Calculated properties

## Langmuir–Hinshelwood step Mo(CH2CHCH2)4* + H* → Mo(CH2CHCH2)3* + CH3CHCH2* on the (110) surface of Mo precovered with 11.4 H per nm², A = 1.75 nm²
harmonic transition-state theory on RPBE//rev-vdW-DF2 results
remark: the barrier may be too high, as the path starts above the reactants' lowest state; an earlier saddle may be higher; may be too fast, as any rise to the separated fragments isn't counted
log10 of the forward rate constant in s⁻¹ at 200 °C, per site at unit coverages: -8.8
log10 of the forward rate constant in s⁻¹ at 300 °C, per site at unit coverages: -4.8
log10 of the forward rate constant in s⁻¹ at 400 °C, per site at unit coverages: -2.1

## the reaction SiH3CH3* → CH3* + SiH3* on Si-terminated C54-TiSi2(111) precovered with 10.3 CH3 per nm², 1.36 nm² cell
harmonic transition-state theory on rev-vdW-DF2 results
remark: this method missed its lab check on clean surfaces' barriers; the surface itself rearranges; the layer rearranges into a lower form than its reference; the layer has a lower arrangement that the search missed; counts from the reactant's rearranged layer; may include a further rebuilding of the surface; the barrier may be too low, as DFT didn't follow the whole path
log10(kf/s⁻¹) at 200 °C: -18.7
log10(kf/s⁻¹) at 300 °C: -13.2
log10(kf/s⁻¹) at 400 °C: -9.3

## the reaction Ir(CH2CHCH2)3* → Ir(CH2CHCH2)2* + CH2CHCH2* on Ir(100)
harmonic transition-state theory on r2SCAN+rVV10//rev-vdW-DF2 results
remark: the same calculation in rev-vdW-DF2 missed its lab check on barriers
log10(kf/s⁻¹) at 200 °C: 6.2
log10(kf/s⁻¹) at 300 °C: 7.4
log10(kf/s⁻¹) at 400 °C: 8.3
log10 of the backward rate constant in site⁻¹ s⁻¹ at 300 °C and unit coverages: -31.7
log10 of the probability of reaction per surface impingement from the gas at 300 °C: 0.0

## reaction H2* + O* → OH* + H* on Si-terminated Mo3Si(110) precovered with 14.8 Si per nm², A = 1.35 nm²
harmonic transition-state theory on RPBE//rev-vdW-DF2 results
remark: the surface itself rearranges; the layer has a lower arrangement that the search missed; the barrier may be too high, as the path starts above the reactants' lowest state; a lower path, on which other bonds change too, may exist
log10 of the forward rate constant in s⁻¹ at 200 °C, per site at unit coverages: -12.5
log10 of the forward rate constant in s⁻¹ at 300 °C, per site at unit coverages: -8.8
log10 of the forward rate constant in s⁻¹ at 400 °C, per site at unit coverages: -6.2
log10 of the backward rate constant in site⁻¹ s⁻¹ at 300 °C and unit coverages: -3.4

## the reaction cyclo[CH2CH2CH2CH2CH2CH]* → cyclo[CH2CH2CH2CH2CHCH]* + H* on Rh(100)
harmonic transition-state theory on RPBE//rev-vdW-DF2 results
log10(kf/s⁻¹) at 200 °C: 10.3
log10(kf/s⁻¹) at 300 °C: 10.8
log10(kf/s⁻¹) at 400 °C: 11.1
log10 of the backward rate constant in site⁻¹ s⁻¹ at 300 °C and unit coverages: 7.6

## the reaction CH3CH(CH3)OH* → CH3C(CH3)OH* + H* on Ru(0001) precovered with 5.9 CH3 per nm², 1.02 nm² cell
harmonic transition-state theory on optB88-vdW//rev-vdW-DF2 results
remark: the same calculation in rev-vdW-DF2 missed its lab check on clean surfaces' barriers; may be too fast, as any rise to the separated fragments isn't counted
log10(kf/s⁻¹) at 200 °C: -0.2
log10(kf/s⁻¹) at 300 °C: 1.9
log10(kf/s⁻¹) at 400 °C: 3.3
log10 of the probability of reaction per impinging gas molecule at 300 °C, provided the layer does not block it: -8.2

## reaction TiCpCl3* → Ti(cyclo[CCHCHCHCH])Cl3* + H* on Al-terminated Al3Ti(110) precovered with 8.6 Cl per nm², A = 1.4 nm²
harmonic transition-state theory on optB88-vdW//rev-vdW-DF2 results
remark: the same calculation in rev-vdW-DF2 missed its lab check on clean surfaces' barriers; the surface itself rearranges; an adsorbed state may be short-lived; the layer rearranges into a higher form than its reference, and a lower one may exist; may include a further rebuilding of the surface; the layer is metastable; may be too fast, as any rise to the separated fragments isn't counted
log10(kf/s⁻¹) at 200 °C: -9.2
log10(kf/s⁻¹) at 300 °C: -5.5
log10(kf/s⁻¹) at 400 °C: -2.8

## H2* → 2 H* on Al/Sc-terminated Al3Sc(111) with 8.6 CH3 per nm² preadsorbed, A = 1.16 nm²
harmonic transition-state theory on rev-vdW-DF2 results
remark: this method missed its lab check on clean surfaces' barriers
log10(kf/s⁻¹) at 200 °C: 4.0
log10(kf/s⁻¹) at 300 °C: 5.0
log10(kf/s⁻¹) at 400 °C: 5.7
log10 of the backward rate constant in site⁻¹ s⁻¹ at 300 °C and unit coverages: 3.8
log10 of the probability of reaction per impinging gas molecule at 300 °C, provided the layer does not block it: -6.4

## reaction Ru(acac)2(CO)2* → Ru(acac)(CO)2* + acac* on Al-terminated RuAl(100) precovered with 14.9 Al per nm², 1.61 nm² cell, acac: acetylacetonate
harmonic transition-state theory on optB88-vdW//rev-vdW-DF2 results
remark: the same calculation in rev-vdW-DF2 missed its lab check on clean surfaces' barriers; the program warned about an electronic state; an adsorbed state may be short-lived; the layer is metastable; DFT didn't follow the whole path; may be too fast, as any rise to the separated fragments isn't counted
log10(kf/s⁻¹) at 200 °C: 8.7
log10(kf/s⁻¹) at 300 °C: 9.5
log10(kf/s⁻¹) at 400 °C: 10.0

## the reaction NH3* + I* → NH2* + HI* on Sc/Si-terminated ScSi(010) (axes c < a < b)
harmonic transition-state theory on r2SCAN+rVV10//rev-vdW-DF2 results
remark: the same calculation in rev-vdW-DF2 missed its lab check on barriers; a lower path, on which other bonds change too, may exist
log10 of the forward rate constant in s⁻¹ at 200 °C, per site at unit coverages: -11.1
log10 of the forward rate constant in s⁻¹ at 300 °C, per site at unit coverages: -6.9
log10 of the forward rate constant in s⁻¹ at 400 °C, per site at unit coverages: -3.9
log10 of the backward rate constant in site⁻¹ s⁻¹ at 300 °C and unit coverages: 9.0

## SiH(CH3)3* dissociation to Si(CH3)3* + H* at the (111) surface of nickel
harmonic transition-state theory on r2SCAN+rVV10//rev-vdW-DF2 results
remark: the same calculation in rev-vdW-DF2 missed its lab check on barriers; the path may rise further; it probably has a faster way to split; only an estimate, as no saddle converged
log10(kf/s⁻¹) at 200 °C: 9.8
log10(kf/s⁻¹) at 300 °C: 10.1
log10(kf/s⁻¹) at 400 °C: 10.4
log10 of the backward rate constant in site⁻¹ s⁻¹ at 300 °C and unit coverages: 1.4
log10 of the probability of reaction per surface impingement from the gas at 300 °C: -0.9

## Si2H6_ads + I_ads → SiH3SiH2_ads + HI_ads on mixed Mo/Si-terminated tetragonal MoSi2(110)
harmonic transition-state theory on r2SCAN+rVV10//rev-vdW-DF2 results
remark: the same calculation in rev-vdW-DF2 missed its lab check on barriers; an adsorbate has partly split
log10 of the forward rate constant in s⁻¹ at 200 °C, per site at unit coverages: 0.7
log10 of the forward rate constant in s⁻¹ at 300 °C, per site at unit coverages: 2.9
log10 of the forward rate constant in s⁻¹ at 400 °C, per site at unit coverages: 4.4
log10 of the backward rate constant in site⁻¹ s⁻¹ at 300 °C and unit coverages: 9.9